First-principles data

compound; symmetry; functional; formation energy [eV per atom]
BaPd2In; Pmmn; r²SCAN; -0.7
Ni8Co3Sn(PO4)8; P1; r2SCAN+U; -2.0